MnFe₂Ni₃(001) (#10) (18.2 Å film) was studied in PBEsol, where its density of states within about 0.2 eV of the Fermi energy equals 1.049 states/eV per atom, its spin polarization near E_F equals 0.19 % and its largest single-site spin moment (m_max) equals 2.821 Bohr magnetons.
Within PBE, CoNiB₂(100) (#11) (3.7 Å film) is found to have a work function φ of 4.90 eV.
Within LDA, a substitutional As impurity at the Se site (next to 6 Sb) in GeSb₂Se₄ (#160) (1 in 16) (remark: doubtful: it includes the strain energy of another functional's geometry) is found to have a substitutional energy of 0.80 eV.
Within MACE-MPA-0 (machine-learned potential), a neutral vacant As site in CaBe₂As₂ (#164) (45-atom cell, from the pure elements) is found to have a formation enthalpy of 3.49 eV.
Co3Ag (Pm-3m) was studied in r2SCAN, where its density of states within about 0.4 eV of the Fermi energy equals 0.776 states/eV per atom, its spin polarization near E_F equals -67.34 % and its largest single-site spin moment (m_max) equals 2.017 Bohr magnetons.
Within r2SCAN, a neutral vacant Ge site in ordered Ge₀.₁₂₅Si₀.₈₇₅ (#6) (32-atom cell) is found to have a mean outward displacement of first-shell atoms from the defect site of -0.154 Å and a maximum host-atom displacement of 0.300 Å.
Within PBE+D3(BJ), CsCl-type CsH(110) (#221) (16.3 Å film) is found to have an E_vac − E_CBM of 0.55 eV.
A freestanding sheet of CrBr₃ was studied in PBEsol, where its ΔE_f equals -0.93 eV per atom.
Within r2SCAN, the (100) surface of SrLaCuO4 (I4mm) (5.7 Å film) is found to have a work function φ of 4.37 eV.
PdPt₂Co₃O₆ (#12) was studied in PBEsol, where its ΔH_mix relative to PdCoO₂ (R3̄m) and PtCoO₂ (R3̄m) equals 2.183 meV per atom.
SrGaAl₂As(112̄0) (#156) (6.4 Å film) was studied in r2SCAN, where its density of states within about 0.2 eV of the Fermi energy equals 0.303 states/eV per atom.
Within HSE06@PBE, ordered W₀.₅Mo₀.₅O₃ (#99) is found to have a calculated band-gap energy of 1.78 eV.